Crystal & Space group & Functional & Result \\
\hline
IrLaAsO & P4/nmm & anisotropic Eliashberg theory in PBEsol & superconducting temperature by anisotropic Eliashberg theory 0.7 K \\
SnAlSrH & P3m1 & r²SCAN & computed band gap 0.87 eV \\